Simulation summary

Crystal & Symmetry & Functional & Volume [Å³ per atom] \\
\hline
VNa$_2$KF$_6$ & P2$_1$/c, #14 & r2SCAN+U & 14.2 \\